Simulation summary

## AlN(10$\bar{1}$0) passivated with one NH$_2$ group on every outermost Al and one H atom on every outermost N, band of the N-H stretch of hydrogen-bonded NH bonded to three Al (one mode per cell) at the reacting site after the step N-H* + N-Hf(NH2)3* → (N)2Hf(NH2)2* + NH3 (earlier: HfCl4 binds at N-H and loses Cl as HCl, then NH3 replaces the grafted group's Cl with NH2, releasing HCl (three times)), A$_{cell}$ = 0.9 nm²
PBEsol results
remark: not checked against measurements; the product may have lower forms
infrared intensity (per cell, field normal to the surface): 35 km/mol

## a-SiO$_2$ (4.1 OH/nm²), band of the O-H stretch of weakly hydrogen-bonded OH bonded to Hf and Si (one mode per cell) at the reacting site after the step O-H* + O-Hf(OH)3* → (O)2Hf(OH)2* + H2O (earlier: HfCl4 binds at O-H and loses Cl as HCl, then H2O replaces the grafted group's Cl with OH, releasing HCl (three times)), A$_{cell}$ = 1.5 nm²
rev-vdW-DF2 results
remark: not checked against measurements; one small patch, and a learned potential made the glass; the product may have lower forms
infrared intensity (per cell, field normal to the surface): 6.9 km/mol